Computed values

Q: What does r²SCAN give for Lu3AlO6 [R-3]?
A: The square root of the per-axis mean-square displacement (MSD) of Lu at 0 K is 0.028 angstrom, the square root of the per-axis mean-square displacement (MSD) of Al at 0 K is 0.043 angstrom and the square root of the per-axis mean-square displacement (MSD) of O at 0 K is 0.052 angstrom.

Q: What does r²SCAN give for AgScZrS4 [Imma]?
A: The square root of the per-axis mean-square displacement (MSD) of Ag at 0 K is 0.047 angstrom, the square root of the per-axis mean-square displacement (MSD) of Sc at 0 K is 0.049 angstrom, the square root of the per-axis mean-square displacement (MSD) of Zr at 0 K is 0.042 angstrom and the square root of the per-axis mean-square displacement (MSD) of S at 0 K is 0.051 angstrom.